Computed values

compound & space group & theory & crystallographic density D$_{x}$ [g/cc] & average nearest-neighbor distance ⟨d$_{NN}$⟩ [angstrom] & unit cell dimension a [angstrom] & b [angstrom] & cell length c [angstrom] & Ni-site bond length averaged over the 12 nearest neighbours [angstrom] \\
\hline
Ni$_{4}$Pd$_{3}$ & No. 71 & DFT-PBEsol & 10.68 & 2.548 & 2.643 & 3.541 & 18.41 & 2.589 \\